DFT results

cubic niobium cobalt boride Nb2Co21B6 (Fm-3m, no. 225) was studied in r2SCAN, where its theoretical band gap equals 0.00 eV. PuSb (P4/mmm) was studied in r2SCAN, where its theoretical band gap equals 0.00 eV. tetragonal Ca3Rh2Bi3 intermetallic (P4/mmm, no. 123) was studied in r²SCAN+rVV10, where its theoretical band gap equals 0.00 eV. Within r²SCAN+rVV10, rhombohedral titanium platinum nitride Ti3PtN (R-3c, no. 167) is found to have a theoretical band gap of 0.00 eV.